Computed values

Within r²SCAN+D3(BJ), C9H11NO3 (P1) (at 1 GPa) is found to have a lowest optical phonon at the zone centre (negative if imaginary) of 86.06 cm⁻¹. tetragonal YZrGe (P4/nmm, no. 129) was studied in MACE-MPA-0 (machine-learned potential), where its lowest optical phonon at the zone centre (negative if imaginary) equals 93.03 cm⁻¹. Within rVV10, triclinic C6H6Br2As2O (P-1, no. 2) is found to have a lowest optical phonon at the zone centre (negative if imaginary) of 19.05 cm⁻¹. orthorhombic In8Ga2AsPSb8 (C222, no. 21) was studied in MACE-MPA-0 (machine-learned potential), where its lowest optical phonon at the zone centre (negative if imaginary) equals 37.89 cm⁻¹. rhombohedral Ca2CoPt3 (R-3m, no. 166) was studied in GGA-PBEsol (remark: not the ground state), where its lowest optical phonon at the zone centre (negative if imaginary) equals 80.80 cm⁻¹. Within GGA-PBEsol, trigonal SrGaSiH (P3m1, no. 156) (biaxially strained by +2.4% in the (10-10) plane) is found to have a lowest optical phonon at the zone centre (negative if imaginary) of 119.3 cm⁻¹. Within BEEF-vdW, tetragonal WZnGa2 (I-4m2, no. 119) is found to have a lowest optical phonon at the zone centre (negative if imaginary) of 65.04 cm⁻¹. Within PET-OMat-S (machine-learned potential), trigonal BaMoPO6 (P-31c, no. 163) is found to have a lowest optical phonon at the zone centre (negative if imaginary) of 67.38 cm⁻¹. orthorhombic Ca2Co2Cu (Immm, no. 71) was studied in GGA-PBEsol, where its lowest optical phonon at the zone centre (negative if imaginary) equals 113.3 cm⁻¹. PtAuSn6 (R-3) was studied in r2SCAN meta-GGA, where its lowest optical phonon at the zone centre (negative if imaginary) equals 36.36 cm⁻¹. tetragonal MgZrCd (P4/nmm, no. 129) was studied in GGA-PBEsol, where its lowest optical phonon at the zone centre (negative if imaginary) equals 57.69 cm⁻¹. Pb4CdSnS6 (P2/m) was studied in GGA-PBEsol, where its lowest optical phonon at the zone centre (negative if imaginary) equals 41.07 cm⁻¹. C2H4Sb4 (Cc) (at 1.5 GPa) was studied in PET-MAD-S 1.6+D3(BJ) (machine-learned potential), where its lowest optical phonon at the zone centre (negative if imaginary) equals 49.53 cm⁻¹. rhombohedral BaRa2In3Si3H3 (R3, no. 146) was studied in GGA-PBEsol, where its lowest optical phonon at the zone centre (negative if imaginary) equals 58.32 cm⁻¹. Within GGA-PBEsol, monoclinic Lu2ScAlO6 (C2/m, no. 12) ([010] axis strained uniaxially by -1.5%) is found to have a lowest optical phonon at the zone centre (negative if imaginary) of -70.11 cm⁻¹, a mean electronic relative permittivity of 4.537 and a long-wavelength refractive index (mean over directions) of 2.130. Within BEEF-vdW, tetragonal RbCuSi2 (P4_2/mmc, no. 131) is found to have a lowest optical phonon at the zone centre (negative if imaginary) of -53.85 cm⁻¹. rhombohedral Cr2Hf2C3 (R3m, no. 160) was studied in PET-OMat-S (machine-learned potential), where its lowest optical phonon at the zone centre (negative if imaginary) equals 99.58 cm⁻¹. monoclinic Ca3Ga4Pb2 (C2/m, no. 12) was studied in PET-OMat-S (machine-learned potential), where its lowest optical phonon at the zone centre (negative if imaginary) equals 30.80 cm⁻¹. Within r2SCAN meta-GGA, tetragonal Pb2SeTe (P4/mmm, no. 123) is found to have a lowest optical phonon at the zone centre (negative if imaginary) of -49.35 cm⁻¹. Within PET-OMat-S (machine-learned potential), trigonal InBSb2 (P3m1, no. 156) is found to have a lowest optical phonon at the zone centre (negative if imaginary) of 10.49 cm⁻¹. cubic WNi3 (Pm-3n, no. 223) was studied in GGA-PBEsol, where its lowest optical phonon at the zone centre (negative if imaginary) equals 97.48 cm⁻¹. orthorhombic BaZnInGa2 (Imm2, no. 44) was studied in PET-OMAD-S (machine-learned potential), where its lowest optical phonon at the zone centre (negative if imaginary) equals 62.01 cm⁻¹. Within PET-OMat-S (machine-learned potential), VPd5 (Cmmm) is found to have a lowest optical phonon at the zone centre (negative if imaginary) of 113.3 cm⁻¹. Within rVV10, TaNbSe (P4mm) is found to have a lowest optical phonon at the zone centre (negative if imaginary) of 47.67 cm⁻¹.